Computed values

compound  space group  system  functional  remark  result
BaIn₂O₆Sr  Fm-3m, No. 225  -  LDA (VWN)  -  near-Fermi-level density of states (DOS, window half-width ≈ 0.4 eV) 0.835 states/eV per atom
GeMnSc  P-62m, No. 189  -  HSE06 hybrid DFT  -  near-Fermi-level density of states (DOS, window half-width ≈ 0.4 eV) 0.336 states/eV per atom; spin polarization near EF -63.97 %; largest atomic spin magnetic moment 4.185 μ_B
HfInLi₂Zn₂  I4/mmm, No. 139  -  r2SCAN meta-GGA  -  near-Fermi-level density of states (DOS, window half-width ≈ 0.4 eV) 0.395 states/eV per atom; maximum zone-centre phonon frequency ω_max of the modelled cell 415.1 cm-1
Au₄PtRh₄  I4/mmm, No. 139  -  r2SCAN meta-GGA  doubtful  near-Fermi-level density of states (DOS, window half-width ≈ 0.4 eV) 1.027 states/eV per atom
TiTa2C2  Immm  -  optB88-vdW  -  near-Fermi-level density of states (DOS, window half-width ≈ 0.4 eV) 0.505 states/eV per atom
HfZr3H8  I4/mmm  -  GGA-PBEsol  -  near-Fermi-level density of states (DOS, window half-width ≈ 0.4 eV) 0.213 states/eV per atom; maximum zone-centre phonon frequency ω_max of the modelled cell 1349 cm-1; ΔH_mix relative to ZrH₂ (I4/mmm) and HfH₂ (I4/mmm) -1.609 meV/atom
Se₄TaTe₄W₃  Pmm2, No. 25  -  rMGGAC  -  near-Fermi-level density of states (DOS, window half-width ≈ 0.4 eV) 0.223 states/eV per atom
Ba₂Ca₇SrZn₂  I4mm, No. 107  -  HSE06 hybrid DFT  -  near-Fermi-level density of states (DOS, window half-width ≈ 0.4 eV) 0.905 states/eV per atom
SnS2  I4/mcm  -  SOGGA  -  near-Fermi-level density of states (DOS, window half-width ≈ 0.4 eV) 0.077 states/eV per atom
Sb₂Se₅  C2/c, No. 15  -  HSE06 hybrid DFT  -  near-Fermi-level density of states (DOS, window half-width ≈ 0.4 eV) 0.279 states/eV per atom
ordered Zr₂As₀.₅P₀.₅  Imma, No. 74  -  vdW-DF3-opt2  -  near-Fermi-level density of states (DOS, window half-width ≈ 0.4 eV) 0.607 states/eV per atom
Zr5NbC2N4  P-6m2  -  GGA-PBEsol  -  near-Fermi-level density of states (DOS, window half-width ≈ 0.4 eV) 0.251 states/eV per atom; arithmetic mean of the Voigt and Reuss shear moduli 155.4 GPa; VRH-averaged elastic modulus E 388.8 GPa; elastic constant C11 490.2 GPa; elastic constant C12 152.1 GPa; elastic constant C13 124.8 GPa
Ag₂InSb₂Sn  Cm, No. 8  -  GGA-PBEsol  doubtful: the k-mesh, or the interpolation on it, may be too coarse  near-Fermi-level density of states (DOS, window half-width ≈ 0.4 eV) 0.401 states/eV per atom; maximum zone-centre phonon frequency ω_max of the modelled cell 158.7 cm-1
Zn2Si  Fm-3m  -  DFT-LDA  doubtful  near-Fermi-level density of states (DOS, window half-width ≈ 0.4 eV) 0.274 states/eV per atom
AlRh  P4/mmm, No. 123  -  HSE06 hybrid DFT  -  near-Fermi-level density of states (DOS, window half-width ≈ 0.4 eV) 0.214 states/eV per atom
AuCu₃In₈  Pm-3m, No. 221  -  GGA-PBEsol  -  near-Fermi-level density of states (DOS, window half-width ≈ 0.4 eV) 0.320 states/eV per atom; arithmetic mean of the Voigt and Reuss shear moduli 26.50 GPa; VRH-averaged elastic modulus E 70.67 GPa; maximum zone-centre phonon frequency ω_max of the modelled cell 172.4 cm-1; VRH Poisson's ratio 0.334; polycrystalline longitudinal sound velocity 3.524 km/s
Ag₃CuV₆  Amm2, No. 38  -  GGA-PBEsol  -  near-Fermi-level density of states (DOS, window half-width ≈ 0.4 eV) 0.824 states/eV per atom; arithmetic mean of the Voigt and Reuss shear moduli 52.21 GPa; VRH-averaged elastic modulus E 141.6 GPa; maximum zone-centre phonon frequency ω_max of the modelled cell 309.2 cm-1; ΔH_mix relative to V₃Ag₂ (I4/mmm) and V₃Cu₂ (I4/mmm) 29.99 meV/atom; VRH Poisson's ratio 0.356
Al₄Au₄LaSc₂Y  C2/m, No. 12  fixed LaYSc₂Au₄Ga₄ cell  r2SCAN+SOC  -  near-Fermi-level density of states (DOS, window half-width ≈ 0.4 eV) 0.460 states/eV per atom
Al₄Sc₃Si₄Y  Cm, No. 8  -  r2SCAN meta-GGA  -  near-Fermi-level density of states (DOS, window half-width ≈ 0.4 eV) 0.307 states/eV per atom
CaLaFe2C2  Imma  -  GGA-PBEsol  -  near-Fermi-level density of states (DOS, window half-width ≈ 0.4 eV) 0.875 states/eV per atom; arithmetic mean of the Voigt and Reuss shear moduli 37.42 GPa; VRH-averaged elastic modulus E 94.63 GPa; maximum zone-centre phonon frequency ω_max of the modelled cell 596.9 cm-1; ΔH_mix relative to CaFeC (P4/nmm) and LaFeC (P4/nmm) 18.46 meV/atom; VRH Poisson's ratio 0.264
In6SbPTe4  C2/m  -  WC  -  near-Fermi-level density of states (DOS, window half-width ≈ 0.4 eV) 0.307 states/eV per atom
D019 MoCo3  P63/mmc  -  PBEsol+SOC  -  near-Fermi-level density of states (DOS, window half-width ≈ 0.4 eV) 0.963 states/eV per atom; largest atomic spin magnetic moment 0.369 μ_B; largest orbital moment magnitude on any atom 0.013 μ_B
SrMg2InSn  Fmm2  -  HSE06 hybrid DFT  -  near-Fermi-level density of states (DOS, window half-width ≈ 0.4 eV) 0.232 states/eV per atom
Y4HfZrN6  C2/m  -  HSEsol  -  near-Fermi-level density of states (DOS, window half-width ≈ 0.4 eV) 0.157 states/eV per atom; maximum zone-centre phonon frequency ω_max of the modelled cell 593.6 cm-1; ΔH_mix relative to Y₂HfN₃ (Immm) and Y₂ZrN₃ (Immm) -0.536 meV/atom